* orthorhombic CdZn2S2Se [C222], ε_biax = +1.5% in the (001) plane, all other strains zero: PET-MAD-S 1.6 (machine-learned potential) (remark: without LO-TO splitting) top zone-centre optical mode 306 cm^-1
* BaMgAg2In2 [P-3m1]: PBEsol (remark: without LO-TO splitting) top zone-centre optical mode 192 cm^-1